Calculated properties

Within DFT (r2SCAN), LaGeBO5 [P31] is found to have a binding energy of a hydrogen-like donor of 103.74 meV, an orbital radius of a hydrogen-like donor of 6.3 Å and a static permittivity that screens a point charge of 11.5.
LiCaH3 [Pm-3m] was studied in DFT (r2SCAN), where its binding energy of a hydrogen-like donor equals 14.25 meV, its orbital radius of a hydrogen-like donor equals 20.8 Å and its static permittivity that screens a point charge equals 24.3.
BaLaMnH₆ [F-43m] was studied in DFT (r2SCAN), where its binding energy of a hydrogen-like donor equals 21.55 meV, its orbital radius of a hydrogen-like donor equals 14.0 Å and its static permittivity that screens a point charge equals 23.5.
Within DFT (r2SCAN), CaZrV₂O₈ [I-4m2] is found to have a binding energy of a hydrogen-like donor of 90.98 meV, an orbital radius of a hydrogen-like donor of 5.4 Å and a static permittivity that screens a point charge of 15.1.
Within DFT (r2SCAN), Li₂MgGeO₄ [P4₁22] is found to have a binding energy of a hydrogen-like donor of 50.31 meV, an orbital radius of a hydrogen-like donor of 9.6 Å and a static permittivity that screens a point charge of 14.8.
Li₂GeO₃ [Cmc2₁] was studied in DFT (r2SCAN), where its binding energy of a hydrogen-like donor equals 243.79 meV, its orbital radius of a hydrogen-like donor equals 4.8 Å and its static permittivity that screens a point charge equals 6.4.
NaGe₂N₃ [Cmc2₁] was studied in DFT (r2SCAN), where its binding energy of a hydrogen-like donor equals 52.57 meV, its orbital radius of a hydrogen-like donor equals 15.0 Å and its static permittivity that screens a point charge equals 9.1.
inverse perovskite LiBaH₃ was studied in DFT (r2SCAN), where its binding energy of a hydrogen-like donor equals 36.59 meV, its orbital radius of a hydrogen-like donor equals 14.2 Å and its static permittivity that screens a point charge equals 13.8.
Within r2SCAN+rVV10, BaBiO2Cl [Cmcm] is found to have a binding energy of a hydrogen-like donor of 162.09 meV, an orbital radius of a hydrogen-like donor of 4.3 Å and a static permittivity that screens a point charge of 11.3.
Within DFT (r2SCAN), ZrGeO₄ [I4₁/a] is found to have a binding energy of a hydrogen-like donor of 118.97 meV, an orbital radius of a hydrogen-like donor of 3.6 Å and a static permittivity that screens a point charge of 17.1.
Within r2SCAN+rVV10, Ca₃PCl₃ perovskite is found to have a binding energy of a hydrogen-like donor of 120.29 meV, an orbital radius of a hydrogen-like donor of 6.9 Å and a static permittivity that screens a point charge of 9.1.
Within DFT (r2SCAN), CdSb₂O₆ [P-31m] is found to have a binding energy of a hydrogen-like donor of 44.82 meV, an orbital radius of a hydrogen-like donor of 16.0 Å and a static permittivity that screens a point charge of 10.1.
gamma-Zn₃(PO₄)₂ was studied in DFT (r2SCAN), where its binding energy of a hydrogen-like donor equals 108.53 meV, its orbital radius of a hydrogen-like donor equals 7.4 Å and its static permittivity that screens a point charge equals 9.7.
Within DFT (r2SCAN), LiMg₆Zn₂ScO₁₀ [C2/m] is found to have a binding energy of a hydrogen-like donor of 40.88 meV, an orbital radius of a hydrogen-like donor of 12.6 Å and a static permittivity that screens a point charge of 13.8.
Within DFT (r2SCAN), beta-GaO(OH) [Pmn2₁] is found to have a binding energy of a hydrogen-like donor of 38.82 meV, an orbital radius of a hydrogen-like donor of 15.6 Å and a static permittivity that screens a point charge of 11.8.
Li₂ZnHfO₄ [P2/c] was studied in DFT (r2SCAN), where its binding energy of a hydrogen-like donor equals 14.61 meV, its orbital radius of a hydrogen-like donor equals 19.7 Å and its static permittivity that screens a point charge equals 24.7.
Within DFT (r2SCAN), CdSiO3 [R-3] is found to have a binding energy of a hydrogen-like donor of 42.94 meV, an orbital radius of a hydrogen-like donor of 14.4 Å and a static permittivity that screens a point charge of 11.6.